First-principles data

r²SCAN gives Ti6CN [P-31c] an elongation ratio of the Wulff shape of 1.02, an ECS flatness of 1, a surface area fraction of the dominant form on the equilibrium crystal shape of 36 %, an area-averaged γ of the equilibrium crystal shape (ECS) of 2.304 J/m2, a nanoparticle formation energy (size 5 nm) of -0.519 eV per atom and a degree of sphericity of the equilibrium crystal habit of 0.95. r2SCAN+rVV10 predicts that Ni6Zn2B [Fm-3m] has an elongation ratio of the Wulff shape of 1, an ECS flatness of 1, an area-averaged γ of the equilibrium crystal shape (ECS) of 2.51 J/m2, a nanoparticle formation energy (size 5 nm) of 0.010 eV per atom and a degree of sphericity of the equilibrium crystal habit of 0.97. r²SCAN gives ScAgGe [P-62m] an elongation ratio of the Wulff shape of 1, an ECS flatness of 1.08, a surface area fraction of the dominant form on the equilibrium crystal shape of 46 %, an area-averaged γ of the equilibrium crystal shape (ECS) of 1.308 J/m2, a nanoparticle formation energy (size 5 nm) of -0.413 eV per atom and a degree of sphericity of the equilibrium crystal habit of 0.96. r²SCAN predicts that Pd2Se3 [Pmmn] has an elongation ratio of the Wulff shape of 1.45 and a surface area fraction of the dominant form on the equilibrium crystal shape of 90 %.